DFT results

Ba2PdSn (R3m, No. 160); r2SCAN+rVV10; net spin moment (with spin-orbit coupling): 0.33 μB per formula unit
Zn2NiF6 (C2/m, No. 12); r2SCAN+U; quadrupole coupling size (Ni): 32.7 MHz; highest NQR line (Ni): 16.4 MHz
C22H20Ag2F6N4O6S2 (P-1, No. 2); r2SCAN + spin-orbit coupling; valence spin splitting: 0.00 meV; valence spin splitting coefficient α: 0.00 eV Å; conduction spin splitting: 0.00 meV; conduction spin splitting coefficient α: 0.00 eV Å
TiV15O24 (P1); r2SCAN+U shifted to the HSE06 gap; refractive index at long wavelengths: 2.75; electronic permittivity: 7.57; refractive index at 589 nm: 2.90; birefringence at long wavelengths: 0.222; birefringence at 589 nm: 0.708; onset of direct absorption at 1 per μm: 1.24 eV
SrPdNpO6 (P-31c); r2SCAN shifted to the HSE06 gap; onset of direct absorption at 1 per μm: 3.01 eV; calculated onset above band gap: 0.04 eV; onset of direct absorption at 10 per μm: 3.96 eV; direct absorption at 589 nm: 0.00 per μm; efficiency of an ideal solar cell 0.5 μm thick by direct absorption: 4.1 %
Co2Pt (I41/amd, No. 141); r2SCAN (remark: metallic, and in good metals electrons carry most of the heat); bulk over shear modulus: 2.36; longitudinal sound speed: 5.04 km/s; transverse sound speed: 2.62 km/s; mean sound speed: 2.94 km/s; Debye temperature: 376 K; minimum lattice thermal conductivity: 1.1 W/(m K)
Aurivillius-phase CaBi4Ti4O15 (Cmc21, No. 36); r2SCAN; electron effective mass: 1.40 m_e
ScMg (P4/nmm); r2SCAN; field gradient Vzz (Sc): 0.11 ×10²¹ V/m²; field gradient's asymmetry (Sc): 0.00; quadrupole coupling size (Sc): 0.582 MHz; highest NQR line (Sc): 0.125 MHz; field gradient Vzz (Mg): -0.12 ×10²¹ V/m²; field gradient's asymmetry (Mg): 0.00
Yb4MgPd (F-43m); r2SCAN; field gradient Vzz (Mg): -0.08 ×10²¹ V/m²; field gradient's asymmetry (Mg): 0.00; quadrupole coupling size (Mg): 0.372 MHz; highest NQR line (Mg): 0.112 MHz; field gradient Vzz (Pd): 6.60 ×10²¹ V/m²; field gradient's asymmetry (Pd): 0.00
ZrAuGe2 (P4/nmm, No. 129); r2SCAN; states at Fermi level with spin-orbit coupling: 0.40 per eV per atom
Al2C (P-3m1, No. 164); r2SCAN; plasma frequency: 4.41 eV; rms Fermi velocity: 8.24 ×10⁵ m/s; resistivity times mean free path: 22.3 ×10⁻¹⁶ Ω m²; lowest plasma frequency: 4.27 eV; highest plasma frequency: 4.66 eV; resistivity times mean free path along best axis: 17.0 ×10⁻¹⁶ Ω m²
SrCu3Ga (Imma, No. 74); r2SCAN; quadrupole coupling size (Ga): 26.0 MHz; highest NQR line (Ga): 13.6 MHz
Ni7GaAs2 (I4/mmm); r2SCAN; absorption of a small sphere in water (400 to 700 nm): 21 μm²/μm³; absorption of a small sphere in water (700 to 1350 nm): 3.7 μm²/μm³
Ni5Pt6Sb (Immm, No. 71); r2SCAN; states at the Fermi level: 0.80 per eV per atom
Pd2ZnIn2 (P-3m1, No. 164); r2SCAN; mean Bader charge (Pd): -0.70 e; mean Bader charge (Zn): 0.41 e; mean Bader charge (In): 0.50 e
MgIr2Ge (Cmcm, No. 63); r2SCAN; mean Bader charge (Mg): 1.63 e; mean Bader charge (Ir): -1.04 e; mean Bader charge (Ge): 0.44 e
Sr3Ge5 (Fdd2); r2SCAN; resistivity times mean free path along worst axis: 200 ×10⁻¹⁶ Ω m²
Bi3O4At (P4/mmm, No. 123); r2SCAN shifted to the HSE06 gap + spin-orbit coupling; calculated onset above band gap: 0.07 eV; onset of direct absorption at 10 per μm: 2.31 eV; direct absorption at 589 nm: 7.8 per μm; efficiency of an ideal solar cell 0.5 μm thick by direct absorption: 21.5 %
HfTiRh2Bi2 (Pm, No. 6); r2SCAN; distance to the next valence band: 0.00 eV
Li2Tl3NpSe6 (C2/m, No. 12); r2SCAN+rVV10; sizes of spin moments (with spin-orbit coupling, Np): 2.34 μB
CaCuAu4Zn2 (R-3m, No. 166); r2SCAN; bulk modulus: 82 GPa
Li3InF6 (P21/c, No. 14); r2SCAN; electron effective mass: 0.75 m_e
ScNi2Zn (I4/mmm, No. 139); r2SCAN; field gradient's asymmetry (Zn): 0.00; quadrupole coupling size (Zn): 0.407 MHz; highest NQR line (Zn): 0.122 MHz
Nb2Pd2Pt (Immm); r2SCAN; permittivity at 633 nm (ε1): 0.34; permittivity at 633 nm (ε2): 22
C16H12CdN10S2 (P-1, No. 2); r2SCAN+rVV10; electrons per atom (filled shells, Cd 4d): 10; band centre from the valence band top (filled shells, Cd 4d): -6.62 eV; electrons per atom (filled shells, C 2p): 2.6; band centre from the valence band top (filled shells, C 2p): -5.15 eV; electrons per atom (filled shells, N 2p): 3.5; band centre from the valence band top (filled shells, N 2p): -4.18 eV
Cu2InSe2S (Cc, No. 9); r2SCAN; quadrupole coupling size (S): 7.94 MHz; highest NQR line (S): 3.98 MHz
Sc4CuAu2Zn (R-3m, No. 166); r2SCAN; permittivity at 633 nm (ε1): -1.1; permittivity at 633 nm (ε2): 7.8
Sr2Ag2NpS5 (C2/m, No. 12); r2SCAN; electron mass (along b): 6.4 m_e; electron mass (at 11° from the normal to the ab plane): 8.1 m_e
TaWMn4 (F-43m); r2SCAN; magnetic moment: 0.00 μB/atom
CuZnPu2O8 (Cmmm, No. 65); r2SCAN; electron mass (along b): 1.3 m_e; electron mass (along a): 1.8 m_e; electron mass (along c): 4.5 m_e
Sr5MnN5 (C2/m); r2SCAN; energy above hull: 0.0 meV/atom; cohesive energy: 4.13 eV/atom; density: 4.02 g/cm³
CaSn2Sb2 (R-3m, No. 166); r2SCAN+rVV10; states at the Fermi level: 0.061 per eV per atom